First-principles data

r²SCAN+U shifted to the HSE06 gap predicts that orthorhombic Mn2Si2O7 [Cmcm] has a static refractive index n(0) of 1.80, an optical permittivity ε_opt of 3.26, a refractive index at 589 nm of 1.85, a birefringence Δn at long wavelengths of 0.084, a birefringence at 589 nm of 0.108 and an Abbe coefficient of 22.

r²SCAN+rVV10 shifted to the HSE06 gap predicts that monoclinic C13H19NO7 [P21] has a static refractive index n(0) of 1.66, an optical permittivity ε_opt of 2.76, a refractive index at 589 nm of 1.69, a birefringence Δn at long wavelengths of 0.216, a birefringence at 589 nm of 0.250 and an Abbe coefficient of 31.

r²SCAN+rVV10 shifted to the HSE06 gap predicts that trigonal NaBaScCl6 [P-31c] has a static refractive index n(0) of 1.69, an optical permittivity ε_opt of 2.85, a refractive index at 589 nm of 1.72, a birefringence Δn at long wavelengths of 0.001, a birefringence at 589 nm of 0.001 and an Abbe coefficient of 37.

r²SCAN+rVV10 shifted to the HSE06 gap gives triclinic C15H10N4O2 [P-1] a static refractive index n(0) of 1.85, an optical permittivity ε_opt of 3.41, a refractive index at 589 nm of 1.91, a birefringence Δn at long wavelengths of 0.368, a birefringence at 589 nm of 0.415 and an Abbe coefficient of 17.

r²SCAN shifted to the HSE06 gap predicts that triclinic Na4ReO5 [P-1] has a static refractive index n(0) of 2.05, an optical permittivity ε_opt of 4.19, a refractive index at 589 nm of 1.68, a birefringence Δn at long wavelengths of 0.137, a birefringence at 589 nm of 0.727 and a direct absorption edge (α = 1 μm⁻¹) of 1.71 eV.

r²SCAN+U+rVV10 shifted to the HSE06 gap predicts that monoclinic Fe3Cl8 [C2/m] has a static refractive index n(0) of 1.93, an optical permittivity ε_opt of 3.71, a refractive index at 589 nm of 2.06, a birefringence Δn at long wavelengths of 0.183, a birefringence at 589 nm of 0.299 and a direct absorption edge (α = 1 μm⁻¹) of 2.63 eV.

r²SCAN+U shifted to the HSE06 gap gives K2MnCl4·2H2O [I-42m] a static refractive index n(0) of 1.64, an optical permittivity ε_opt of 2.69, a refractive index at 589 nm of 1.66, a birefringence Δn at long wavelengths of 0.044, a birefringence at 589 nm of 0.048 and an Abbe coefficient of 47.

r²SCAN shifted to the HSE06 gap predicts that orthorhombic Sr2BiAlS5 [Cmc21] has a static refractive index n(0) of 2.47, an optical permittivity ε_opt of 6.12, a refractive index at 589 nm of 2.64, a birefringence Δn at long wavelengths of 0.060, a birefringence at 589 nm of 0.078 and an Abbe coefficient of 11.

r²SCAN shifted to the HSE06 gap gives V4Co5Sb5 [I-4] a static refractive index n(0) of 4.48, an optical permittivity ε_opt of 20.1, a refractive index at 589 nm of 6.58, a birefringence Δn at long wavelengths of 0.008, a birefringence at 589 nm of 0.498 and a direct absorption edge (α = 1 μm⁻¹) of 1.72 eV.

r²SCAN+rVV10 shifted to the HSE06 gap gives monoclinic Rb2KTlCl4 [P2/m] a static refractive index n(0) of 1.68, an optical permittivity ε_opt of 2.82, a refractive index at 589 nm of 1.71, a birefringence Δn at long wavelengths of 0.005, a birefringence at 589 nm of 0.006 and an Abbe coefficient of 32.

r²SCAN+rVV10 shifted to the HSE06 gap gives trigonal CsHoMgCl6 [P312] a static refractive index n(0) of 1.62, an optical permittivity ε_opt of 2.62, a refractive index at 589 nm of 1.64, a birefringence Δn at long wavelengths of 0.004, a birefringence at 589 nm of 0.005 and an Abbe coefficient of 45.

r²SCAN+U shifted to the HSE06 gap gives Sr4GaMoO8 [Cmmm] a static refractive index n(0) of 2.07, an optical permittivity ε_opt of 4.29, a refractive index at 589 nm of 2.16, a birefringence Δn at long wavelengths of 0.030, a birefringence at 589 nm of 0.059 and a direct absorption edge (α = 1 μm⁻¹) of 2.31 eV.

r²SCAN shifted to the HSE06 gap gives monoclinic Ba2SrPuO6 [P21/c] a static refractive index n(0) of 1.98, an optical permittivity ε_opt of 3.92, a refractive index at 589 nm of 2.03, a birefringence Δn at long wavelengths of 0.024, a birefringence at 589 nm of 0.030 and an Abbe coefficient of 27.

r²SCAN+U+rVV10 shifted to the HSE06 gap predicts that triclinic ordered Cs0.5Rb0.5FeBr4 [P-1] has a static refractive index n(0) of 1.80, an optical permittivity ε_opt of 3.25, a refractive index at 589 nm of 1.90, a birefringence Δn at long wavelengths of 0.026, a birefringence at 589 nm of 0.035 and an Abbe coefficient of 8.6.

r²SCAN shifted to the HSE06 gap gives monoclinic LuZrF7 [P21] a static refractive index n(0) of 1.49, an optical permittivity ε_opt of 2.21, a refractive index at 589 nm of 1.49, a birefringence Δn at long wavelengths of 0.013, a birefringence at 589 nm of 0.014 and an Abbe coefficient of 87.

r²SCAN shifted to the HSE06 gap gives langasite-type La3Ga5HfO14 a static refractive index n(0) of 1.90, an optical permittivity ε_opt of 3.60, a refractive index at 589 nm of 1.93, a birefringence Δn at long wavelengths of 0.023, a birefringence at 589 nm of 0.024 and an Abbe coefficient of 45.